Calculated properties

PbBiMn2AlO8 (space group No. 12), (100) face by r2SCAN+U+rVV10 => E_surf 0.33 J/m²
Ba6Sc2Te3O18 (space group No. 71), (310) face by DFT-r2SCAN => E_surf 1.18 J/m²
HfCuSi (space group No. 62), (210) face by DFT-r2SCAN => E_surf 1.83 J/m²
Ge4SiSb3 (space group No. 160), (0001) face by optB86b-vdW => E_surf 0.20 J/m²
Si2O3Te (space group No. 4), (110) face by r2SCAN+rVV10 (remark: may be polar) => E_surf 1.21 J/m²
MgSi4C4O (space group P3m1), (11-21) surface by r2SCAN+rVV10 (remark: may be polar) => E_surf 3.24 J/m²
LuPa3N4 (space group P4/nmm), (111) surface by DFT-PBEsol => E_surf 1.91 J/m²
Ir4SnSb3 (space group Pmm2), (102) surface by DFT-r2SCAN => E_surf 1.30 J/m²
CaTi3Sb4 (space group No. 69), (001) face by r2SCAN+rVV10 => E_surf 0.49 J/m²
Zn2Mo3O8 (space group No. 186), (10-12) face by r2SCAN+U (remark: may be polar) => E_surf 1.41 J/m²
zinc monosulfide (ZnS) (space group No. 160), (10-14) face by DFT-r2SCAN (remark: may be polar) => E_surf 1.04 J/m²
ScCuSb (space group No. 160), (10-11) face by DFT-r2SCAN => E_surf 1.26 J/m²
Be2GaSi2N5 (space group No. 20), (510) face by DFT-r2SCAN => E_surf 2.61 J/m²
Nb3SeS3 (space group No. 176), (10-10) face by r2SCAN+rVV10 => E_surf 0.86 J/m²
thenardite-type cadmium orthosilicate, (001) face by DFT-r2SCAN => E_surf 0.92 J/m²
Ce2MnN3 (space group No. 71), (101) face by r2SCAN+rVV10 => E_surf 1.91 J/m²
Na8GaAl4HSi6BO26F (space group No. 1), (1-11) face by DFT-r2SCAN (remark: may be polar) => E_surf 1.21 J/m²
K2Sn2O3 (space group No. 199), (100) face by DFT-r2SCAN => E_surf 0.54 J/m²
Hf2Pt2SnGe (space group No. 160), (10-14) face by r2SCAN+rVV10 (remark: may be polar) => E_surf 2.27 J/m²
Co2AlSi3 (space group No. 224), (211) face, spin polarization neglected by DFT-r2SCAN => E_surf 2.02 J/m²
Ga2HfSe4 (space group P3m1), (0001) surface by DFT-r2SCAN => E_surf 0.03 J/m²
Ni28Pt4Ge30BAs (space group No. 1), (001) face, spin polarization neglected by DFT-r2SCAN => E_surf 1.18 J/m²
Hf3Zn3N (space group No. 227), (100) face by r2SCAN+rVV10 => E_surf 2.35 J/m²
ZrPtSn (space group No. 216), (331) face by r2SCAN+rVV10 (remark: may be polar) => E_surf 2.18 J/m²
Ba2NiH4 (space group No. 62), (001) face, spin polarization neglected by r2SCAN+rVV10 => E_surf 0.63 J/m²
BaBeH4 (space group No. 62), (210) face by DFT-r2SCAN => E_surf 0.40 J/m²
PtHgCd2 (space group Fm-3m), (100) surface by r2SCAN+rVV10 => E_surf 0.74 J/m²
NaSrAs (space group No. 189), (11-21) face by DFT-r2SCAN (remark: may be polar) => E_surf 0.68 J/m²
Ni3Te (space group No. 194), (21-31) face by r2SCAN+rVV10 => E_surf 0.83 J/m²
ZrRuPo (space group F-43m), (100) surface by DFT-r2SCAN => E_surf 1.37 J/m²
Al3TaW3N8 (space group No. 194), (0001) face by DFT-r2SCAN (remark: may be polar) => E_surf 3.45 J/m²
SrAg35 (space group No. 187), (20-21) face by DFT-r2SCAN => E_surf 0.86 J/m²